Calculated properties

r2SCAN+rVV10 gives a C atom (in C9H17N2Zr; bonded to 3 H and N; C-N 1.47 Å) of the adsorbed product of the step O-H* + ZrCp(NMe2)3 → O-Zr(C5H5)(NMe2)2* + HNMe2 on HfO2 (amorphous, 6.7 surface OH per nm²) (at a coverage of 0.84/nm²) (remark: one small patch, and a learned potential made the glass; the product may have lower forms) a bond length C-H of 1.10 Å and a height above the adsorbate-free surface's top heavy atom of -0.2 Å.
r2SCAN+rVV10 predicts that a C atom (in CH4GaO; bonded to 3 H and Ga) of the adsorbed product of the step O-GaMe2* + H2O → O-GaMe(OH)* + CH4 (earlier: GaMe3 binds at O-H and loses Me as CH4) on hydroxylated wurtzite ZnO(0001), with 5.6 bridging OH per nm² (coverage 0.92 per nm²) (remark: the slab has an unscreened polarization field; the product may have lower forms) has a bond length C-H of 1.09 Å, a bond length C-Ga of 1.95 Å and a height above the adsorbate-free surface's top heavy atom of 3.2 Å.
r2SCAN+rVV10 gives a surface C atom (bonded to H and 2 Si, and to O of the adsorbate; 0.3 Å above the adsorbate-free surface's top heavy atom) beside adsorbed atomic O on fully H-covered 4H-SiC(000-1) (one adatom on each surface C site) (at a coverage of 1.02/nm²) (remark: at best metastable, as a reacted form is lower; a bond of the surface opens) a bond length C-H of 1.10 Å, a bond length C-Si of 1.87 Å and a bond length C-O (to the adsorbate) of 1.40 Å.
r2SCAN+rVV10 gives a C atom (in C2H3O2; bonded to 3 H and C) of reacted acetic acid (split into C2H3O2 (on Al) and H (on O)) on bare alpha-Al2O3 (1-102) (at a coverage of 0.82/nm²) (remark: other products may be lower) a bond length C-H of 1.09 Å, a bond length C-C of 1.49 Å and a height above the adsorbate-free surface's top heavy atom of 3.2 Å.
r2SCAN+rVV10 predicts that a C atom (in a molecule with no bond to the surface; bonded to 3 H and C) of intact adsorbed BuOH on β-Si3N4(0001) termination carrying 6.0 NH2 + 6.0 NH per nm² (at a coverage of 0.67/nm²) has a bond length C-H of 1.09 Å, a bond length C-C of 1.52 Å and a height above the adsorbate-free surface's top heavy atom of 2.6 Å.
r2SCAN+rVV10 gives a surface C atom (bonded to 3 H, and to C of the adsorbate; 1.6 Å below the adsorbate-free surface's top heavy atom) beside reacted 3-hexyne (turned into C7H13 (with CH3 from the slab, on Si)) on a-SiO2 capped with 2.1 trimethylsiloxy and 2.1 OH groups per nm² (at a coverage of 0.69/nm²) (remark: one small patch, and a learned potential made the glass; the surface is metastable, as it has a lower form; other products may be lower) a bond length C-H of 1.09 Å and a bond length C-C (to the adsorbate) of 1.50 Å.
r2SCAN+rVV10 predicts that a C atom (in a molecule with no bond to the surface; bonded to 3 H and Si; one of 2 alike) of intact adsorbed SiMe2(NMe2)2 on Ru(0001) slab with H adatoms in threefold fcc sites at full monolayer coverage (at a coverage of 0.99/nm²) (remark: at best metastable, as a reacted form is lower) has a bond length C-H of 1.09 Å, a bond length C-Si of 1.88 Å and a height above the adsorbate-free surface's top heavy atom of 6.0 Å.